{"compound": "monoclinic HfO2", "space_group": "P21/c", "system": "Sr on Hf's site next to a vacancy of O, on the O site with 3 Hf neighbours at a mean 2.08 Å, net spin 1 μB at charge -1 and 0 μB at charge -2", "method": "DD-r2SCAN + one-dimensional multiphonon theory with HSE06 coupling", "remark": "other routes probably dominate; such values missed their lab check badly, and real capture can be far faster", "direct multiphonon capture cross-section at 300 K (electron capture at charge -1) [cm²]": 7.1e-19}
{"compound": "α-Al2O3", "space_group": "R-3c", "system": "interstitial Ta, net spin 1 μB at charge +4 and 0 μB at charge +3", "method": "HISS + one-dimensional multiphonon theory with HSE06 coupling", "remark": "the same atoms are lower as another defect; a lower electronic state was found; an unsure charge correction; one vibration describes it poorly; other routes probably dominate; depends on where the coupling is taken; such values missed their lab check badly, and real capture can be far faster", "direct multiphonon capture cross-section at 300 K (electron capture at charge +4) [cm²]": 4.8e-24}